First-principles data

| Crystal | System | Functional | Remark | Outward kinetic energy left to the GeF once it has escaped (estimated after a recoil of 6.209 eV) [eV] | Outward kinetic energy left to the GeF once it has escaped (estimated after a recoil of 6.898 eV) [eV] |
|---|---|---|---|---|---|
| surface formed when 6.3 F atoms per nm² are added to clean Ge(100) with p(2×2) dimer buckling | recoil ejection of GeF from the surface, surface-normal impulse toward the vacuum on all of GeF, linked to the slab by 3 Ge–Ge bonds, its Ge located 1.64 Å below the uppermost atom, 1.28 nm² cell at 0 K | r2SCAN molecular dynamics | not checked against measurements | 0.34 | 1.10 |